With PET-OMat-S (machine-learned potential), we obtain for FeNb3Zr (space group #160) a shear modulus (Hill average) of 36.07 GPa, a Young's modulus (Hill average) of 99.69 GPa, an elastic constant C11 of 185.4 GPa, an elastic constant C12 of 117.8 GPa, an elastic constant C13 of 120.3 GPa and an elastic constant C33 of 181.0 GPa.
With MACE-MPA-0 (machine-learned potential), we obtain for Cu4Pd3Rh (space group #139) a shear modulus (Hill average) of 43.06 GPa, a Young's modulus (Hill average) of 117.4 GPa, an elastic constant C11 of 247.6 GPa, an elastic constant C12 of 44.72 GPa, an elastic constant C13 of 136.8 GPa and an elastic constant C33 of 157.8 GPa.
Calculations on Sn2GeSi5 (space group P1) with PBEsol yield a shear modulus (Hill average) of 43.91 GPa, a Young's modulus (Hill average) of 109.4 GPa, a highest zone-centre vibration of the computed cell of 451.9 cm⁻¹, an energy relative to the Amm2 order of 5.802 meV/atom, a Poisson's ratio (Hill average) of 0.246 and a Vickers hardness (empirical estimate) of 6.630 GPa.
Calculations on Zn2Ni4Y2La (space group #12) with MACE-MPA-0 (machine-learned potential) yield a shear modulus (Hill average) of 29.93 GPa, a Young's modulus (Hill average) of 80.02 GPa, a Poisson's ratio (Hill average) of 0.337, a longitudinal speed of sound in a polycrystal of 4.242 km/s, a transverse speed of sound in a polycrystal of 2.105 km/s and an elastic Debye temperature of 265.3 K.
With PET-MAD-S 1.6 (machine-learned potential), we obtain for Al3Ga2PdMg3 (space group #189) a shear modulus (Hill average) of 29.26 GPa, a Young's modulus (Hill average) of 76.91 GPa, an elastic constant C11 of 107.1 GPa, an elastic constant C12 of 36.23 GPa, an elastic constant C13 of 61.60 GPa and an elastic constant C33 of 89.44 GPa.
Calculations on CdBa2SeO6 (space group #225) with vdW-DF-cx yield a shear modulus (Hill average) of 69.83 GPa, a Young's modulus (Hill average) of 174.1 GPa, an elastic constant C11 of 213.6 GPa, an elastic constant C12 of 64.70 GPa, an elastic constant C44 of 66.92 GPa and a Poisson's ratio (Hill average) of 0.246.
With MACE-MPA-0 (machine-learned potential), we obtain for B4N2PAs (space group Cm) a shear modulus (Hill average) of 94.16 GPa, a Young's modulus (Hill average) of 243.8 GPa, a Poisson's ratio (Hill average) of 0.294, a Vickers hardness (empirical estimate) of 14.22 GPa, a longitudinal speed of sound in a polycrystal of 9.130 km/s and a transverse speed of sound in a polycrystal of 4.928 km/s.
With PET-OMat-S (machine-learned potential), we obtain for WNb3 (space group #71) a shear modulus (Hill average) of 29.61 GPa, a Young's modulus (Hill average) of 84.54 GPa, a Poisson's ratio (Hill average) of 0.427, a longitudinal speed of sound in a polycrystal of 4.636 km/s, a transverse speed of sound in a polycrystal of 1.651 km/s and an elastic Debye temperature of 214.4 K.
Calculations on Ga2In2AsSb3 (space group #166) with r2SCAN yield a shear modulus (Hill average) of 26.00 GPa, a Young's modulus (Hill average) of 68.31 GPa, an elastic constant C11 of 96.41 GPa, an elastic constant C12 of 38.47 GPa, an elastic constant C13 of 48.12 GPa and an elastic constant C33 of 87.19 GPa.
Calculations on Ti2FeIr (space group P4/mmm) with SevenNet-l3i5 (machine-learned potential) yield a shear modulus (Hill average) of 52.51 GPa, a Young's modulus (Hill average) of 145.6 GPa, an elastic constant C11 of 270.1 GPa, an elastic constant C12 of 178.7 GPa, an elastic constant C13 of 181.9 GPa and an elastic constant C33 of 309.2 GPa.
Calculations on PtMo5Nb6 (space group #71) with PET-OMat-S (machine-learned potential) yield a shear modulus (Hill average) of 78.73 GPa, a Young's modulus (Hill average) of 210.3 GPa, a Poisson's ratio (Hill average) of 0.336, a longitudinal speed of sound in a polycrystal of 5.620 km/s, a transverse speed of sound in a polycrystal of 2.795 km/s and an elastic Debye temperature of 363.7 K.
With PBEsol, we obtain for Hg2ZnSTe2 (space group #156) a shear modulus (Hill average) of 13.87 GPa, a Young's modulus (Hill average) of 37.84 GPa, an elastic constant C11 of 62.52 GPa, an elastic constant C12 of 35.77 GPa, an elastic constant C13 of 34.52 GPa and an elastic constant C33 of 86.76 GPa.